Simulation summary

Crystal; Space group; Theory; Theoretical energy gap [eV]
ReHf₂S₃Se₂Te; Cm, No. 8; DFT (LDA); 0.0